First-principles data

bare α-quartz SiO2(0001), closed by siloxane bridges, etch step (*O)4Si + HF(g) + HF(g) → (*O)3SiF + *OH + HF(g) (HF breaking the Si-O back bond, with a second HF as the proton's relay), lateral cell size: 1.44 nm² / HSE06-D3(BJ)//r2SCAN+rVV10 (remark: not checked against measurements; includes a rearrangement after desorption) / desorption energy of the gas-phase product: -0.39 eV